## Ba4Mg2B3C9O15N9 in R3
HSE06 results
calculated band gap: 5.83 eV

## SnTe in R3m, No. 160, (101̄1) surface
r²SCAN+rVV10 results
surface energy: 0.42 J/m2